DFT results

r2SCAN ΔSCF run on low-density a-InGaZnO₄ model with ρ = 4.75 g·cm⁻³, O atom (neighbours Ga at 1.83 Å (which has 4 O), Zn at 1.86 Å (3 O), Ga at 1.92 Å (3 O); 2.27 Å from the defect) at an O vacancy (charge 0; the missing O was bonded to 1 In, 1 Ga and 1 Zn; nearest metals Ga at 1.5 Å, In at 1.9 Å, Zn at 2.2 Å, Ga at 3.3 Å and Ga at 3.4 Å) (remark: not checked against measurements; a learned potential made the glass) finished: O 1s core-level binding energy shift relative to the O average in the defect-free film = 0.20 eV